Calculations on SrCaO6 (space group C2) with LDA (remark: doubtful: it includes the strain energy of another functional's geometry) yield an energy of mixing from SrO3 and CaO3 in the Aea2 structure of -0.334 meV/atom.